[HSE06+SOC] In0.875Ga0.125As/In0.75Al0.25As on In0.75Al0.25As(001): electron barrier from the first layer into the second = 0.330 eV, hole barrier from the first layer into the second = 0.168 eV, theoretical first layer's gap = 0.353 eV, theoretical second layer's gap = 0.851 eV